Computed values

Formula & Symmetry & Theory & Result \\
\hline
Na3Sr2OsO6 & C2/m & r2SCAN & largest on-site spin moment (sphere-integrated) 1.44 Bohr magnetons \\
C$_{15}$H$_{14}$N$_{2}$OS & P$\bar{1}$, No. 2 & r2SCAN+rVV10 & mean atomic volume 9.8 A^3/atom \\
Mg$_{2}$Ir$_{3}$PdSi$_{4}$ & P$\bar{4}$m2, No. 115 & r2SCAN & electron occupation of the 4d subshell per palladium atom 9.2; DOS-weighted average of E − E$_{F}$ over occupied Pd 4d states -4.78 eV; electron occupation of the 5d subshell per iridium atom 8.2; DOS-weighted average of E − E$_{F}$ over occupied Ir 5d states -3.85 eV; electron occupation of the 3p subshell per silicon atom 2.9; DOS-weighted average of E − E$_{F}$ over occupied Si 3p states -4.79 eV \\
AgZnGa$_{6}$ & C2/m, No. 12 & r2SCAN & width of the hyperbolic region 0.00 eV; average imaginary part of the interband relative permittivity (800–2500 nm) 86 \\
Sr$_{2}$Au$_{2}$Zn$_{3}$ & C2/m, No. 12 & r2SCAN & elastic shear modulus 22.3 GPa; elastic modulus (E) 58.9 GPa; Poisson coefficient 0.32; density 7.93 g/cm3; bulk modulus (K) 53.3 GPa; universal anisotropy 0.77 \\
Lu$_{5}$Ge$_{3}$ & P6$_{3}$/mcm, No. 193 & r2SCAN & Drude plasma energy ħΩ_p 2.01 eV; Fermi velocity v$_{F}$ (rms) 2.83 ×10⁵ m/s; figure of merit ρ$_{0λ}$ 38.3 ×10⁻¹⁶ Ω m²; lowest free-carrier plasma energy 1.93 eV; maximum plasma frequency 2.17 eV; ρλ along the most favorable axis 30.1 ×10⁻¹⁶ Ω m² \\
Sn5TeS4 & C2/m & r2SCAN+rVV10 & single-crystal elastic constant C44 26.8 GPa; single-crystal elastic constant C55 33.7 GPa; single-crystal elastic constant C66 52.8 GPa; single-crystal elastic constant C15 -8.8 GPa; single-crystal elastic constant C25 -14.3 GPa; single-crystal elastic constant C35 15.4 GPa \\
Ca$_{2}$AuGa$_{3}$ & Pmm2, No. 25 & r2SCAN & elastic shear modulus 36.0 GPa; elastic modulus (E) 88.6 GPa; Poisson coefficient 0.23; density 6.15 g/cm3; bulk modulus (K) 47.0 GPa; universal anisotropy 1.5 \\